Calculated properties

We ran DFT (r2SCAN) on RuZnCuO4 (Imma, orthorhombic) and found that its Θ_CW is 210 K.
We ran DFT (r2SCAN) on Cu6TlO8Cl (Fm-3m, cubic) and found that its Θ_CW is 75 K.